{"compound": "Sr₂ZrSnO₆", "space_group": "P4/mmm", "system": "at the lattice parameters of Ba₂ZrSnO₆", "method": "MACE-MPA-0 (machine-learned potential)", "lowest optical phonon at the zone centre (negative if imaginary) [cm⁻¹]": -134.6}
{"compound": "SnGe₂CO₈", "space_group": "Cmm2", "method": "PET-MAD-S 1.6 (machine-learned potential)", "remark": "doubtful: it relaxed to a cell whose proportions differ from the given one's by over 8%", "lowest optical phonon at the zone centre (negative if imaginary) [cm⁻¹]": -664.6}
{"compound": "trigonal tellurium", "system": "+3.6% [0001] uniaxial strain, lateral dimensions fixed", "method": "r²SCAN+rVV10", "lowest optical phonon at the zone centre (negative if imaginary) [cm⁻¹]": 80.23}
{"compound": "NbOsCo₃Cu₃", "space_group": "P4̄m2", "method": "SevenNet-l3i5 (machine-learned potential)", "lowest optical phonon at the zone centre (negative if imaginary) [cm⁻¹]": 63.79}
{"compound": "SiGe", "space_group": "P3m1", "system": "+1.6% biaxial strain in the (0001) plane", "method": "GFN1-xTB (tight binding)", "lowest optical phonon at the zone centre (negative if imaginary) [cm⁻¹]": 48.65}
{"compound": "titanium orthosilicate", "space_group": "Cmmm", "method": "DFT (PBE)", "lowest optical phonon at the zone centre (negative if imaginary) [cm⁻¹]": 26.66}
{"compound": "ordered Hg₀.₅Zn₀.₅Te", "space_group": "P3m1", "method": "WC", "lowest optical phonon at the zone centre (negative if imaginary) [cm⁻¹]": 25.41}
{"compound": "scandium thiophosphate", "space_group": "I4̄", "method": "PET-OMAD-S+D3(BJ) (machine-learned potential)", "lowest optical phonon at the zone centre (negative if imaginary) [cm⁻¹]": 94.40}
{"compound": "ScInGa₂O₆", "space_group": "P3̄m1", "method": "DFT (PBE)", "lowest optical phonon at the zone centre (negative if imaginary) [cm⁻¹]": 92.57}
{"compound": "ordered ZnSe₀.₅Te₀.₅", "space_group": "P3m1", "system": "[11̄00], [0001] shear strain component = +4.5%", "method": "DFT (PBEsol)", "lowest optical phonon at the zone centre (negative if imaginary) [cm⁻¹]": 41.01}
{"compound": "Na2AuP", "space_group": "Cmcm", "system": "+0.5% uniaxial strain along [001]", "method": "PET-MAD-S 1.6 (machine-learned potential)", "lowest optical phonon at the zone centre (negative if imaginary) [cm⁻¹]": 55.82}
{"compound": "ordered Sn₀.₅Si₀.₅C", "space_group": "P3m1", "method": "SevenNet-l3i5 (machine-learned potential)", "lowest optical phonon at the zone centre (negative if imaginary) [cm⁻¹]": 86.95}
{"compound": "ZrN", "space_group": "P63/mmc", "system": "-3% biaxial strain in the (0001) plane", "method": "r2SCAN meta-GGA", "lowest optical phonon at the zone centre (negative if imaginary) [cm⁻¹]": 188.9}
{"compound": "Ca3ZrTi2O9", "space_group": "P4/mmm", "method": "rigid-ion Morse (force field)", "lowest optical phonon at the zone centre (negative if imaginary) [cm⁻¹]": 30.30}
{"compound": "ordered Zr₀.₅Ti₀.₅SnO₄", "space_group": "I4̄", "method": "rigid-ion Morse (force field)", "lowest optical phonon at the zone centre (negative if imaginary) [cm⁻¹]": -68.38}
{"compound": "aluminum trichloride", "system": "atomically thin sheet, biaxial strain ε∥ = -2%", "method": "DFT (PBEsol)", "lowest optical phonon at the zone centre (negative if imaginary) [cm⁻¹]": 114.3}
{"compound": "ordered Sn₀.₂₅Si₀.₂₅Ge₀.₅", "space_group": "P3m1", "system": "ε_biax = +1% in the (0001) plane", "method": "GFN1-xTB (tight binding)", "lowest optical phonon at the zone centre (negative if imaginary) [cm⁻¹]": 42.05}
{"compound": "ZrSSe", "system": "atomically thin sheet", "method": "GFN1-xTB (tight binding)", "lowest optical phonon at the zone centre (negative if imaginary) [cm⁻¹]": 120.8}
{"compound": "Ti2RuCu", "space_group": "P4mm", "method": "DFT (PBEsol)", "lowest optical phonon at the zone centre (negative if imaginary) [cm⁻¹]": 152.8}
{"compound": "Zr4MgGeC2", "space_group": "P-6m2", "method": "PET-MAD-S 1.6 (machine-learned potential)", "lowest optical phonon at the zone centre (negative if imaginary) [cm⁻¹]": 64.77}
{"compound": "Zn₂PBr", "space_group": "P6̄m2", "method": "DFT (PBEsol)", "lowest optical phonon at the zone centre (negative if imaginary) [cm⁻¹]": -121.1}
{"compound": "tantalum(V) oxide", "space_group": "Pmmn", "system": "+2.25% equibiaxial strain in (001), other strain components zero", "method": "DFT (PBEsol)", "lowest optical phonon at the zone centre (negative if imaginary) [cm⁻¹]": -69.43}
{"compound": "ordered Ti₀.₅Zr₀.₅O₂", "space_group": "Cmmm", "method": "DFT (PBE)", "lowest optical phonon at the zone centre (negative if imaginary) [cm⁻¹]": -210.5, "mean electronic relative permittivity": 6.444, "long-wavelength refractive index (mean over directions)": 2.538, "experiment": "Ti0.5Zr0.5O2 (Pbcn): refractive index = 2.2 (film, at 500 nm)"}
{"compound": "cubic zinc(II) sulfide", "system": "[001], [110] shear strain component = +2.25%", "method": "DFT (PBEsol)", "lowest optical phonon at the zone centre (negative if imaginary) [cm⁻¹]": 277.7, "mean electronic relative permittivity": 6.068, "long-wavelength refractive index (mean over directions)": 2.463, "experiment": "unstrained ZnS (zincblende, F-43m): electronic permittivity = 5.14; unstrained ZnS (β, cubic, F-43m): refractive index = 2.368 (single crystal, at 589 nm)"}
{"compound": "In2Ga2AlSb5", "space_group": "Imm2", "method": "DFT (PBE)", "lowest optical phonon at the zone centre (negative if imaginary) [cm⁻¹]": 36.50}
{"compound": "NbReS₄", "system": "atomically thin sheet, biaxial strain ε∥ = +4.8%", "method": "DFT (PBE)", "lowest optical phonon at the zone centre (negative if imaginary) [cm⁻¹]": 133.1}
{"compound": "Fe₉Pt₂Co", "space_group": "P4/mmm", "method": "PET-OMat-S (machine-learned potential)", "lowest optical phonon at the zone centre (negative if imaginary) [cm⁻¹]": 90.92}
{"compound": "Ni₂AgAl", "space_group": "Fm3̄m", "method": "DFT (PBEsol)", "lowest optical phonon at the zone centre (negative if imaginary) [cm⁻¹]": 172.0}
{"compound": "zirconium disulphide", "system": "atomically thin sheet", "method": "PET-OMAD-S (machine-learned potential)", "lowest optical phonon at the zone centre (negative if imaginary) [cm⁻¹]": 149.3}
{"compound": "tetradymite-type Sb₂SeTe₂", "system": "+3% uniaxial deformation along [112̄0]", "method": "PET-MAD-S 1.6+D3(BJ) (machine-learned potential)", "lowest optical phonon at the zone centre (negative if imaginary) [cm⁻¹]": 41.72}
{"compound": "MAB phase Mo₂AlB₂", "method": "PET-OMat-S (machine-learned potential)", "lowest optical phonon at the zone centre (negative if imaginary) [cm⁻¹]": 192.6}
{"compound": "aluminum oxide chloride", "space_group": "Pmmn", "system": "+1% uniaxial deformation along [100]", "method": "MACE-MPA-0+D3(BJ) (machine-learned potential)", "lowest optical phonon at the zone centre (negative if imaginary) [cm⁻¹]": 112.4}